Relaxed structures from a DFT study of these cases:
- Zr in place of one Co atom in the top plane of the Co/Si-terminated CoSi2(110) surface
- Zr in place of one Co atom 1.9 Å below the Co/Si-terminated CoSi2(110) surface
- Zr in place of one Co atom 3.8 Å below the Co/Si-terminated CoSi2(110) surface

They can include metastable forms, forms that only their symmetry keeps from distorting, and reference structures, such as a clean host or a free molecule. Many lattices were held, and may come from another functional. Learned potentials proposed many of the starting structures, and made any amorphous part.

A slab (23 Co, 48 Si and 1 Zr atoms), relaxed in rev-vdW-DF2 with the first 24 atoms held:
72
Lattice="9.2596 0 0 -3.0865 8.73 0 0 0 23" pbc="T T F"
Si 0.772 1.091 5.5
Co 3.086 1.091 5.5
Si 5.401 1.091 5.5
Co 0 3.274 5.5
Si 2.315 3.274 5.5
Si 6.945 3.274 5.5
Si -0.772 5.456 5.5
Si 3.858 5.456 5.5
Co 6.173 5.456 5.5
Si 0.772 7.639 5.5
Co 3.086 7.639 5.5
Si 5.402 7.639 5.5
Co 0 0 7.39
Si 2.315 0 7.39
Si 6.945 0 7.39
Si -0.772 2.183 7.39
Si 3.858 2.183 7.39
Co 6.173 2.183 7.39
Si 0.772 4.365 7.39
Co 3.087 4.365 7.39
Si 5.401 4.365 7.39
Si -2.315 6.548 7.39
Co 0 6.548 7.39
Si 2.315 6.548 7.39
Si 0.753 1.064 9.332
Co 3.075 1.085 9.277
Si 5.398 1.092 9.284
Co -0.002 3.26 9.277
Si 2.312 3.269 9.273
Si 6.943 3.277 9.284
Si -0.769 5.453 9.284
Si 3.862 5.461 9.273
Co 6.175 5.469 9.277
Si 0.776 7.638 9.284
Co 3.099 7.645 9.277
Si 5.421 7.665 9.332
Si 2.314 -0.001 11.176
Si 6.946 0 11.176
Si -0.771 2.181 11.176
Si 3.862 2.186 11.157
Co 6.173 2.182 11.162
Si 0.774 4.369 11.157
Co 3.087 4.365 11.154
Si 5.4 4.36 11.157
Si -2.315 6.548 11.176
Co 0.001 6.547 11.162
Si 2.312 6.544 11.157
Co 0.001 -0.001 11.323
Co 3.093 1.106 13.016
Co 0.014 3.283 13.016
Co 6.162 5.445 13.016
Co 3.082 7.622 13.016
Si 5.421 1.097 13.073
Si 2.327 3.289 13.08
Si 6.946 3.253 13.073
Si 3.848 5.439 13.08
Si -0.771 5.475 13.073
Si 0.754 7.631 13.073
Si 0.754 1.064 13.306
Si 5.421 7.664 13.305
Si 3.903 2.196 14.932
Si 5.403 4.318 14.932
Si 0.772 4.41 14.932
Co 3.088 4.364 14.927
Si 2.273 6.532 14.933
Si 2.526 0.123 15.002
Co 6.236 2.138 14.959
Si -0.723 2.42 15.002
Si 6.899 6.307 15.002
Co -0.06 6.59 14.959
Si 3.65 8.605 15.002
Zr -3.085 8.728 15.873

A slab (23 Co, 48 Si and 1 Zr atoms), relaxed in rev-vdW-DF2 with the first 24 atoms held:
72
Lattice="9.2596 0 0 -3.0865 8.73 0 0 0 23" pbc="T T F"
Si 0.772 1.091 5.5
Co 3.086 1.091 5.5
Si 5.401 1.091 5.5
Co 0 3.274 5.5
Si 2.315 3.274 5.5
Si 6.945 3.274 5.5
Si -0.772 5.456 5.5
Si 3.858 5.456 5.5
Co 6.173 5.456 5.5
Si 0.772 7.639 5.5
Co 3.086 7.639 5.5
Si 5.402 7.639 5.5
Co 0 0 7.39
Si 2.315 0 7.39
Si 6.945 0 7.39
Si -0.772 2.183 7.39
Si 3.858 2.183 7.39
Co 6.173 2.183 7.39
Si 0.772 4.365 7.39
Co 3.087 4.365 7.39
Si 5.401 4.365 7.39
Si -2.315 6.548 7.39
Co 0 6.548 7.39
Si 2.315 6.548 7.39
Si 0.784 1.116 9.254
Co 3.093 1.09 9.304
Si 5.401 1.103 9.29
Co 0.002 3.291 9.267
Si 2.331 3.275 9.299
Si 6.933 3.27 9.29
Si 3.862 5.441 9.299
Si -0.771 5.47 9.294
Co 6.176 5.451 9.304
Si 0.759 7.634 9.294
Co 3.071 7.631 9.268
Si 5.382 7.619 9.254
Si 6.916 0.021 11.137
Co 9.225 0.024 11.082
Si 8.459 2.202 11.137
Si 0.803 4.368 11.149
Si 2.323 6.517 11.15
Si 2.301 0.002 11.191
Co 6.129 2.214 11.21
Co 3.133 4.332 11.209
Co -0.005 6.551 11.195
Si 6.938 6.56 11.191
Si 3.815 2.117 11.268
Si 5.448 4.427 11.267
Si 0.71 1.113 12.986
Co 0.012 3.289 12.98
Co 3.077 7.622 12.98
Si 5.361 7.689 12.987
Si 5.387 1.072 13.099
Si 2.343 3.251 13.115
Si 6.958 3.294 13.099
Si 3.889 5.437 13.115
Si -0.701 5.47 13.129
Si 0.782 7.568 13.129
Co 2.982 0.968 13.207
Co 6.254 5.595 13.207
Co 6.269 2.114 14.896
Si -0.649 2.186 14.939
Si 0.806 4.284 14.938
Si 2.402 6.542 14.938
Si 3.896 8.614 14.939
Si 3.954 2.188 14.996
Co 3.121 4.34 14.961
Si 5.428 4.272 14.996
Co 0.086 6.486 15.077
Zr -2.583 8.374 15.239
Si 3.147 0 15.391
Si -2.038 5.763 15.39

A slab (23 Co, 48 Si and 1 Zr atoms), relaxed in rev-vdW-DF2 with the first 24 atoms held:
72
Lattice="9.2596 0 0 -3.0865 8.73 0 0 0 23" pbc="T T F"
Si 0.772 1.091 5.5
Co 3.086 1.091 5.5
Si 5.401 1.091 5.5
Co 0 3.274 5.5
Si 2.315 3.274 5.5
Si 6.945 3.274 5.5
Si -0.772 5.456 5.5
Si 3.858 5.456 5.5
Co 6.173 5.456 5.5
Si 0.772 7.639 5.5
Co 3.086 7.639 5.5
Si 5.402 7.639 5.5
Co 0 0 7.39
Si 2.315 0 7.39
Si 6.945 0 7.39
Si -0.772 2.183 7.39
Si 3.858 2.183 7.39
Co 6.173 2.183 7.39
Si 0.772 4.365 7.39
Co 3.087 4.365 7.39
Si 5.401 4.365 7.39
Si -2.315 6.548 7.39
Co 0 6.548 7.39
Si 2.315 6.548 7.39
Si 0.771 1.069 9.29
Co 3.088 1.091 9.275
Si 5.403 1.113 9.29
Co 0.015 3.263 9.263
Si 2.336 3.282 9.29
Si 6.956 3.278 9.273
Si -0.772 5.445 9.273
Si 3.86 5.468 9.272
Si 0.752 7.63 9.29
Co 3.072 7.649 9.263
Si 5.391 7.634 9.273
Co 6.174 5.456 9.389
Si 6.923 0.026 11.134
Si -0.746 2.155 11.135
Si 3.875 2.204 11.142
Si 0.807 4.351 11.135
Si 2.284 6.559 11.134
Si -0.786 8.707 11.142
Co 6.188 2.239 11.184
Co 3.138 4.396 11.183
Co -0.048 6.515 11.184
Co 6.162 8.672 11.183
Si 5.437 4.412 11.352
Si 6.913 6.499 11.352
Co 3.09 1.089 12.984
Co 0.12 3.189 12.963
Co 2.973 7.72 12.961
Si 0.778 1.009 13.103
Si 5.402 1.171 13.104
Si 7.069 3.189 13.082
Si 2.396 3.296 13.104
Si -0.65 5.368 13.083
Si 3.744 5.541 13.082
Si 0.698 7.613 13.104
Si 5.284 7.719 13.082
Zr 6.177 5.454 14.294
Si 6.861 0.012 14.926
Si -0.681 2.165 14.925
Si 0.819 4.287 14.925
Si 2.277 6.623 14.926
Si 2.395 0.107 14.972
Si 3.785 2.072 14.972
Co 6.234 2.258 14.955
Co 3.146 4.442 14.955
Co -0.05 6.467 14.955
Co 6.121 8.649 14.954
Si 4.987 3.771 16.061
Si -1.892 7.137 16.061

A slab (23 Co, 48 Si and 1 Zr atoms), relaxed in rev-vdW-DF2 with the first 24 atoms held:
72
Lattice="9.2596 0 0 -3.0865 8.73 0 0 0 23" pbc="T T F"
Si 0.772 1.091 5.5
Co 3.086 1.091 5.5
Si 5.401 1.091 5.5
Co 0 3.274 5.5
Si 2.315 3.274 5.5
Si 6.945 3.274 5.5
Si -0.772 5.456 5.5
Si 3.858 5.456 5.5
Co 6.173 5.456 5.5
Si 0.772 7.639 5.5
Co 3.086 7.639 5.5
Si 5.402 7.639 5.5
Co 0 0 7.39
Si 2.315 0 7.39
Si 6.945 0 7.39
Si -0.772 2.183 7.39
Si 3.858 2.183 7.39
Co 6.173 2.183 7.39
Si 0.772 4.365 7.39
Co 3.087 4.365 7.39
Si 5.401 4.365 7.39
Si -2.315 6.548 7.39
Co 0 6.548 7.39
Si 2.315 6.548 7.39
Co 3.084 1.087 9.268
Si 5.39 1.116 9.286
Co 0.002 3.272 9.263
Si 2.321 3.278 9.284
Si 6.918 3.276 9.287
Si 3.856 5.449 9.284
Si -0.743 5.453 9.286
Co 6.175 5.46 9.268
Si 0.784 7.612 9.287
Co 3.089 7.638 9.264
Si 0.747 1.054 9.387
Si 5.428 7.675 9.387
Si 6.784 0.022 11.121
Si 8.414 2.326 11.121
Si -2.232 6.41 11.126
Si -0.616 8.696 11.126
Si 3.819 2.161 11.216
Co 6.113 2.225 11.228
Si 0.774 4.316 11.216
Co 3.092 4.361 11.198
Si 5.408 4.408 11.216
Co 0.07 6.496 11.227
Si 2.36 6.561 11.216
Zr 9.253 0.006 12.137
Co 2.98 1.019 13.083
Co -0.026 3.148 13.081
Si 2.35 3.313 13.116
Si 3.831 5.41 13.118
Co 6.205 5.58 13.084
Co 3.194 7.705 13.081
Si 5.359 1.129 13.172
Si 6.893 3.299 13.172
Si -0.712 5.426 13.17
Si 0.819 7.592 13.168
Si 1.001 1.409 14.066
Si 5.176 7.318 14.064
Si 3.79 2.119 15.044
Co 6.102 2.23 15.039
Si 0.749 4.274 15.043
Co 3.093 4.359 15
Si 5.438 4.448 15.043
Co 0.082 6.488 15.033
Si 2.39 6.599 15.047
Si 6.747 0.031 15.271
Si 8.39 2.354 15.268
Si -2.207 6.372 15.268
Si -0.573 8.683 15.272
Co -3.08 8.724 15.37
